compound	space group	case	method	result
InAl2GaAs2Sb2	P1	-	optB88-vdW	calculated band gap 0.7 eV
Zn$_{4}$S$_{2}$TeSe	P222$_{1}$	superlattice, 2/2 stacking	r²SCAN	hole effective mass (harmonic mean over directions) 0.355 m_e
TiNbBi	P4/nmm	-	HSE	ΔH$_{f}$ -0.1 eV atom⁻¹
Ga$_{3}$AsSb$_{2}$	F222	-	r²SCAN	electronic density of states near the Fermi level (within about 0.4 eV) 0.363 states/eV per atom